r2SCAN gives B at the coincidence interface of Cu(111) with Si-terminated 3C-SiC(111) (most stable site, one solute atom per 0.72 nm², matched at 13:9 surface cells, rotated by 13.9°, SiC strained by -1.4% and -1.4%) (remark: an idealized interface, with no sites tried inside the SiC) a shortest B-C distance from the solute of 1.62 Å, a shortest B-Cu distance from the solute of 2.00 Å, a shortest B-Si distance from the solute of 2.06 Å, a Bader charge of the B solute of -0.11 e and a Voronoi volume of the B solute of 8.3 Å³.